DFT results

Calculations on a Pca2_1 Hf0.5Zr0.5O2(111) ferroelectric capacitor with Pt(111) electrodes under short-circuit boundary conditions (6 cation planes thick, ordered alloy, fcc Pt strained to fit the film, abrupt single-domain model, polarization counted from cubic fluorite, with Ta in place of all the outermost cations and 1/2 O added for each outermost cation at its top interface, polarized toward the top interface) with RPBE on r²SCAN+rVV10 geometries (remark: not checked against measurements; an electrode reconstructed; an electrode reconstructed in the reference capacitor) yield a top-interface CBO shift from the stoichiometric-interface value of -0.34 eV.

With LDA on r²SCAN+rVV10 geometries, we obtain for (111)-oriented polar orthorhombic Hf0.5Zr0.5O2 (space group Pca2_1) between short-circuited (0001)-oriented ruthenium electrodes (6 cation planes thick, ordered alloy, hcp Ru strained to fit the film, abrupt single-domain model, polarization counted from cubic fluorite, with V in place of all the outermost cations and 1/2 O added for each outermost cation at its top interface, polarized toward the top interface) (remark: not checked against measurements; sensitive to spin; the film became distorted at an interface) a top-interface CBO shift from the stoichiometric-interface value of 0.63 eV.